Calculated properties

Formula & Space group & Case & Theory & Result \\
\hline
YMnTeO$_{6}$ & C2/c, no. 15 & temperature: 300 K & r2SCAN+U & frequency at which the normalised accumulated lattice thermal conductivity for 100 nm crystallites reaches 50% 89 1/cm; frequency at which the normalised accumulated lattice thermal conductivity for 100 nm crystallites reaches 90% 230 1/cm \\
BaPtSi (barium platinum silicide) & P2$_{1}$3, no. 198 & - & DFT-r2SCAN & bulk resistivity at room temperature 30.0 μΩ-cm \\